First-principles data

r2SCAN ΔSCF gives a substitutional zinc impurity neighboring a sodium interstitial defect (Zn$_{Si}$–Na$_{i}$) in Si (charge -1, atom: Zn with 4 Si at 2.28 to 2.45 Å and 1 Na at 2.46 Å, part of the defect) (remark: such values missed their lab check, which had only other elements; one k-point can split like atoms by about 0.3 eV) a Zn 2p core-level binding energy shift relative to substitutional Zn on the Si site in charge state -2 of 0.49 eV, a Zn 2p initial-state CLS vs. Zn_Si (q = -2) of 0.34 eV and a core-hole screening contribution to the Zn 2p binding-energy shift with respect to substitutional Zn_Si with charge -2 of 0.15 eV.

RPBE on rescaled r2SCAN geometries predicts that a freestanding 1.26 nm (100) film of cubic NiSi$_2$ in Fm-3m (9-atomic-layer slab, Si termination on both surfaces, 300 K, current ∥ [001]) (remark: not checked against measurements) has a ballistic Landauer conductance per width of 12.9 G₀/nm, a ballistic conductance per unit cross-sectional area of 0.781 ×10¹⁵ S/m², a (G$_{bal}$/A)/(G$_{bal}$/A)_bulk of 1.37 and a conductivity relative to bulk at the same constant relaxation time of 1.33.

PBEsol ΔSCF on r2SCAN+rVV10 geometries predicts that a surface Hf atom (bonded to 3 O and 5 F, and to N of the adsorbate; 1.6 Å below the adsorbate-free surface's top heavy atom) beside intact adsorbed Hf(NMe2)4 on fluorinated (-111) face of monoclinic-phase HfO$_2$ carrying 18.3 fluorine atoms per square nanometer (areal coverage of 0.76 per square nanometer) (remark: its lab check passed, but had no case like this; the surface is metastable, as it has a lower form; a bond of the surface opens; less sure for a transition metal in a compound) has a binding energy offset of the hafnium 4f7/2 photoemission peak from the substrate's own peak of 1.24 eV.

r2SCAN-D4//ωB97X-D3(BJ) predicts that e + MoF$_3$Cl → F + MoF$_2$Cl+ + 2e (dissociative ionization, gas phase) (remark: not checked against measurements) has a reaction threshold energy from thermochemistry at 0 K of 13.83 eV.

GGA-PBEsol predicts that a rutile TiO$_2$ supercell (8 formula units) containing 1 oxygen vacancy and 1 Mg substituting for Ti ((101) layer lattice-matched by strain to SnO$_2$, lowest in energy of the arrangements tried, space group P1, parent rutile cell axes, single domain under constant strain at 0 K) (remark: the same calculation in r2SCAN+rVV10 missed its lab check; for one orientation of the dopants; the cell is polar, so this may be a frozen ferroelectric's response; undoped rutile TiO2 comes out much too soft) has a minimum principal static relative permittivity of 37.1, an intermediate principal value of the static permittivity tensor of 51.0 and a highest principal value of the static permittivity tensor of 170.

HSE06 ΔSCF on r2SCAN+rVV10 geometries gives a C atom (in CHF2; bonded to H and 2 F, and to C of the surface) of reacted CF2 (turned into CHF2 (with H from the slab, on C)) on SiO$_2$ (amorphous, Si-CH$_3$ coverage 4.1 nm⁻²) (areal coverage of 0.69 per square nanometer) (remark: not checked against measurements; one small patch, and a learned potential made the glass; other products may be lower) a C 1s binding energy shift relative to C bonded to 2 F in gas-phase CF$_2$ of -3.84 eV.

r2SCAN+rVV10 predicts that a free-standing (011) film of 4 cation layers cut from polar orthorhombic (Pca21) Hf0.5Zr0.5O2 (polar axis c, Hf and Zr in alternate planes, with 1 × (F⁻ added on the positive face and O replaced by F on the negative face) per 37 Å² cell) (remark: not checked against measurements) has a mean bond length of F bound to 1 cation (at the polarization's positive face) of 1.90 Å, a mean Bader charge of F bound to 1 cation (at the polarization's positive face) of -0.69 e, a ⟨d$_M$–O⟩ for μ_2-O at the positive polar surface of 1.98 angstrom, an average Bader charge of O_2c on the P+ surface of -1.24 e, a ⟨d$_M$–O⟩ for μ_3-O at the positive polar surface of 2.09 angstrom and an average Bader charge of O_3c on the P+ surface of -1.29 e.

r2SCAN with HSE06 band edges gives antimony incorporated on the carbon sublattice (Sb$_{C}$) in monoclinic B$_4$C in Cm (Wyckoff site 2a, coordination number 6 with B ligands, mean distance 1.74 Å, optimal growth conditions for this dopant, elemental-referenced chemical potentials 0 eV (Sb) and -0.55 eV (C)) (remark: not converged with the cell's size; not checked against measurements) a charge-state +1 formation energy (E$_F$ at the VB maximum) of 3.99 eV, a charge-state 0 formation energy (E$_F$ at the VB maximum) of 7.23 eV, a charge-state -1 formation energy (E$_F$ at the VB maximum) of 9.87 eV and a midgap formation energy of 5.89 eV.

optB88-vdW//rev-vdW-DF2 gives Ni(CH$_3$)Cl(ads) on NiAl(110) with Al/Ni termination (remark: the same calculation in rev-vdW-DF2 missed its lab check) a formation energy taking Ni(s), CH$_4$(g), HCl(g) and H$_2$(g) as the reference states of -0.16 eV.

DD-RSH-CAM gives W on Ga's site in zinc-blende GaP in F-43m a most positive thermodynamically stable charge state of 1 e and a lowest value of q among the stable charge states of -1 e.

LDA predicts that polar Pca2₁ HfO$_2$ containing Sr on 3.12% of cation sites together with compensating O-site vacancies on 1.56% of O sites ((001)-oriented film at -1% epitaxial strain, biaxial, one Hf$_{31}$SrO$_{63}$ special quasirandom structure, uniform switching through the Pbcm phase, oxygen ions passing through the cation planes) (remark: not checked against measurements) has a ferroelectric switching barrier of 152.7 meV per formula unit, an energy offset of the reversed-polarization state from the starting state, without dopant migration of -0.2 meV per formula unit and a spontaneous polarisation along c, taken as half the switched charge of 65.2 μC cm⁻².

optB88-vdW//rev-vdW-DF2 predicts that TaNBr$_2$_ad → TaBr$_2$_ad + N_ad on TaN(10-11) (ε phase, N termination) (remark: this method puts whole depositions too far uphill) has a reaction energy at infinite separation of the adsorbed species of 1.20 eV.

r2SCAN + Landauer transport gives the Σ25 (430)[001] symmetric tilt grain boundary in rock-salt TiN (remark: this method missed its lab check on pure metals' clean boundaries; may not be converged) an ASR (area-specific resistance) of 0.774 fΩ m², a mean electron reflectivity of 49.2 % and an area-normalized Landauer conductance of 0.6362 ×10¹⁵ S/m².

detailed balance with unit sticking on r2SCAN+rVV10//rev-vdW-DF2 predicts that AlH2(EtCp) adsorbed on Al-terminated RuAl(100) (remark: the same calculation in rev-vdW-DF2 missed its lab check on binding energies) has a desorption rate constant at 200 °C, log10(k/s⁻¹) of -10.6, a desorption rate constant at 300 °C, log10(k/s⁻¹) of -5.5 and a desorption rate constant at 400 °C, log10(k/s⁻¹) of -1.9.

r2SCAN+rVV10//rev-vdW-DF2 predicts that the hydrogen adatom on the (111) face of rhodium with a pre-existing C5H5 adlayer of 1.3 rings per nm² (lateral cell area: 1.57 nm²) (remark: the same calculation in rev-vdW-DF2 missed its lab check on clean surfaces; the slab's lower magnetic state isn't used) has an energy of formation from H$_2$(g) of -0.64 eV.

harmonic transition-state theory on RPBE//rev-vdW-DF2 predicts that the reaction SiH3SiHSiH3* → SiH3SiH* + SiH3* on Ni-terminated δ-Ni2Si(100) (axes b < a < c) (remark: the barrier may be too low, as DFT didn't follow the whole path; only an estimate, as no saddle converged) has a base-10 logarithm of the per-site reverse rate constant in s⁻¹ at 300 °C and unit coverages of 5.2.

r2SCAN+rVV10 gives a rearranged configuration of a-InGaZnO$_4$ with surface OH after HCl adsorption at 5.2 molecules/nm² (A = 1.16 nm² per surface cell) (remark: a rebuilt layer, which a real surface needn't reach; one patch of a glass that a learned potential made) an average Bader atomic charge before the modification, for lifted surface Zn bonded to 3 of the added Cl of 1.33 e, a ⟨q$_{Bader}$⟩ after modification, lifted surface Zn bonded to 3 added Cl of 1.21 e, an avg. Zn–O backbond length, pre-modification (only bonds left intact, raised surface Zn with 3 added Cl attached) of 1.939 angstrom and an average length of the remaining back bonds to O on the modified surface, for lifted surface Zn binding 3 added Cl of 1.942 angstrom.

r2SCAN+rVV10//rev-vdW-DF2 gives dissociation of adsorbed RuO(acac) into adsorbed RuO and adsorbed acetylacetonate on the (0001) surface of Ru (acac: acetylacetonate) (remark: the same calculation in rev-vdW-DF2 missed its lab check; close to its periodic image, so may depend on the cell's size; the barrier may be too low, as DFT didn't follow the whole path) an E$_a$ from the adsorbed reactant of 0.71 eV.

RPBE gives the copper-containing Σ = 13 (431)[-111] symmetrical tilt boundary in body-centred cubic Mo (number of solute atoms per unit GB area = 0.99 nm⁻²) (remark: the same calculation in r2SCAN missed its lab check) an impurity segregation energy at its preferred segregation site, relative to its preferred site in bulk molybdenum (negative if bound) of -0.60 eV.

transition-state theory on optB88-vdW//r2SCAN+rVV10 predicts that bis(2,4-dimethylpentadienyl)ruthenium adsorbed on clean W(110) (slab cell with a surface area of 1.13 nm²) (remark: not checked against measurements; crowded by its periodic images; the adsorbed molecule has a nearly broken bond) has an Arrhenius E$_{des}$ for intact molecular desorption at 250 °C of 4.46 eV, a base-10 logarithm of the rate constant for desorption of the intact molecule in s⁻¹ at 150 °C of -34.1, a base-10 logarithm of the rate constant for desorption of the intact molecule in s⁻¹ at 250 °C of -23.9, a base-10 logarithm of the rate constant for desorption of the intact molecule in s⁻¹ at 350 °C of -17.1 and a base-10 logarithm of the rate constant for desorption of the intact molecule in s⁻¹ at 450 °C of -12.1.

HSE predicts that carbon incorporated on the oxygen sublattice neighboring a vacant oxygen site (C$_{O}$–Va$_{O}$) in monoclinic Ga$_2$O$_3$ (charge +1, spin 1/2, on the O site with 3 Ga at a mean 1.91 Å and the O site with 4 Ga at a mean 2.01 Å, about Cs symmetry, nucleus: Ga with 4 O at 1.79 to 2.04 Å, part of the defect, 4.96 Å from the atom with the most spin) (remark: this charge is never the stable one) has a ⁶⁹Ga nuclear quadrupole coupling eQV_zz/h of 61.8 MHz, an EFG asymmetry parameter η of 0.03 and an atomic spin population (Voronoi partitioning) of 0.000 electrons.

PBEsol + Boltzmann transport with a constant mean free path gives Nb6Zn7 in R-3m (r2SCAN structure) (remark: not checked against measurements) an orbital magnetoresistance with the field perpendicular to the current (three-axis average, field × mean free path = 100 T nm) of 6.0 %, an orbital magnetoresistance with the field perpendicular to the current (three-axis average, field × mean free path = 1000 T nm) of 140 %, a longitudinal orbital MR (three-axis average, field × mean free path = 100 T nm) of 2.9 % and a longitudinal orbital MR (three-axis average, field × mean free path = 1000 T nm) of 42 %.

r²SCAN predicts that an intact O$_2$ molecule in the interstitial space of amorphous In–Ga–Zn oxide (In/Ga/Zn = 2/1/2) (void-adjacent site where it sits as triplet O$_2$ in charge state 0, one O not bonded to any metal, the other bonded to Zn at 2.32 Å) (remark: a learned potential made the glass; not checked against measurements, and a related check on crystals missed; one site in one model) has a charge-state transition level (0/−2) under the CBM of 0.43 eV.

rev-vdW-DF2 gives the surface reaction CHNCC_ads → CCNC_ads + H_ads on CoAl(110), Al/Co termination (remark: the program warned about an electronic state) a C-H bond length in the transition state (breaking bond) of 1.52 angstrom, a transition-state imaginary-mode wavenumber with immobile slab atoms, sign dropped of 589 cm⁻¹, a Bader charge on the adsorbate in the transition state (net) of -1.62 e and a ZPE correction to E$_a$,fwd of -0.17 eV.

r²SCAN gives tetragonal LuNi$_2$Si$_2$ in I4/mmm (r2SCAN-relaxed structure) a v$_F$ (Fermi-surface average) of 5.38 ×10⁵ m/s.

r2SCAN-D4//ωB97X-D3(BJ) gives the gas-phase dissociative electron attachment e⁻ + PCl2(OiPr) → PCl2⁻ + OiPr (remark: not checked against measurements) a reaction threshold energy from thermochemistry at 0 K of 2.14 eV.

PW6B95-D3(BJ)//ωB97X-D3(BJ) predicts that the protolytic elimination of HCl from SiCl$_4$ + CH$_3$CH(CH$_3$)OH to form SiCl$_3$OCH(CH$_3$)$_2$ in the gas phase (remark: the same calculation in ωB97M-V missed its lab check on activation energies; part of the path wasn't followed, so the barrier may be higher) has an enthalpy barrier at 298 K with respect to the free reactants on the singlet potential energy surface of 54.4 kJ mol⁻¹.

HSE gives a vacant arsenic site neighboring a hydrogen interstitial defect (Va$_{As}$–H$_{i}$) in GaAs (charge -1, spin 1/2, about C1 symmetry, nucleus: Ga with 1 H at 1.58 Å and 3 As at 2.44 to 2.47 Å, 3.92 Å from the atom with the most spin) (remark: this charge is never the stable one; the isotropic part lacks core polarization) a smallest-magnitude principal value of the ⁶⁹Ga hyperfine tensor of 116 MHz, an intermediate-magnitude principal value of the ⁶⁹Ga hyperfine tensor of 117 MHz and a ⁶⁹Ga principal hyperfine coupling constant (largest in magnitude) of 139 MHz.

HSE06 ΔSCF on r2SCAN+rVV10 geometries gives a C atom (bonded to H, O and 2 C) of intact adsorbed iPrOH on Al$_2$O$_3$ (amorphous, 7.2 surface OH per nm²) (areal coverage of 0.90 per square nanometer) (remark: not checked against measurements; one small patch, and a learned potential made the glass; the surface is metastable, as it has a lower form) a core-level C 1s binding-energy shift (relative to C bonded to H, O and 2 C in gaseous iPrOH) of 0.35 eV.

transition-state theory on ωB97M-V//r2SCAN+rVV10 with a CCSD(T) cluster correction gives the reaction Ge2H6(g) + H* → GeH3* + GeH4(g) (exchange with a surface group; the molecule's Ge atom gives one of its own H atoms to the leaving group, and takes the surface's) at a surface Si atom on strained Si$_{0.5}$Ge$_{0.5}$(001)-(2×1):H, lattice-matched in plane to Si (strain −2.0%) (lateral cell area of 2.36 nm²) (remark: not checked against measurements; a lower path may exist; one random arrangement of the alloy) a log k (base 10, s⁻¹) referenced to the adsorbed state, T = 800 °C of 4.4 and a log k (base 10, s⁻¹) referenced to the adsorbed state, T = 1000 °C of 5.8.

rev-vdW-DF2 predicts that MoO adsorbed on the Mo/N-terminated (001) surface of β-Mo$_2$N (remark: this method missed its lab check) has an E$_f$ [reference phases: Mo(s), H$_2$O(g), H$_2$(g)] of 0.34 eV.

RPBE gives Si3N4 in P63/m (β-Si3N4-type structure, in tension along [10-10], other stresses relaxed) (remark: the same calculation in r2SCAN missed its lab check; the crystal gives way abruptly) a theoretical tensile strength, taken at the first true-stress peak of 53.7 GPa.